crystal; symmetry; case; theory; remark; result; expt.
Hf3MoRu2 intermetallic; P4/mmm; -; WC; -; cell volume per atom 17.0 Å^3/atom; -
Ta2InAl intermetallic; I-4m2; -; SCAN; -; theoretical energy gap 0.00 eV; -
hafnium zirconium platinum nitride HfZr3Pt2N2; P3m1; -; DFT (PBEsol); -; formation energy from the elements -1.28 eV/atom; -
AsBi2GaIn2; I-4m2; -; DFT-LDA; -; cell volume per atom 31.5 Å^3/atom; -
HgMg3Se3Te; P3m1; (11-20)-plane biaxial strain: +2.4%; HSE06 hybrid DFT; without LO-TO splitting; top zone-centre optical mode 287 cm-1; -
LaRuGa5; P4/mmm; -; DFT (PBEsol); -; formation energy from the elements -0.47 eV/atom; -
Br5ClI2Pt2; Cm; -; rVV10; -; incompressibility 29 GPa; -
AlCdSbSe; R3m; -; PBEsol+D3(BJ); without LO-TO splitting; top zone-centre optical mode 349 cm-1; -
gallium aluminum arsenide Ga3AlAs4; P3m1; -; r2SCAN meta-GGA; -; cell volume per atom 22.8 Å^3/atom; -
In5P2As2Sb; Cm; +0.8% uniaxial strain along [100]; HISS+SOC; -; theoretical energy gap 0.75 eV; -
SrC2-II; C2/c; -; DFT (PBEsol); -; theoretical minimum vertical band gap 2.341 eV; -
FePt2Cd intermetallic; P4/mmm; -; WC; -; net magnetic moment μ 0.92 μB per atom; -
β-Ga2O3; C2/m; ε_[100] = -2.4%, uniaxial; PET-MAD-S 1.6 (machine-learned potential); -; "average lattice thermal conductivity at 300 K 15.30 W/(m·K); mean κ_lat of the monoisotopic crystal at T = 300 K 15.45 W/(m·K)"; unstrained Ga2O3 (β, C2/m): thermal conductivity = 0.2 W/(cm K)
Sn7GeAs8Se8; P2; -; r2SCAN+D3(BJ); -; theoretical minimum vertical band gap 1.671 eV; -
lead carbide Pb2C; I-4m2; -; MACE-MPA-0 (machine-learned potential); -; formation energy from the elements 1.01 eV/atom; -
yttrium scandium aluminum oxide Y2ScAlO6; C2/m; -; HSE06 hybrid DFT; -; "crystallographic density D_x 5.111 g/cc; average nearest-neighbour interatomic distance 1.983 Å; lattice parameter a 9.324 Å; unit cell dimension b 5.382 Å; length of lattice vector c 5.374 Å; ∠(a, c) of the conventional cell 123.6 degrees"; -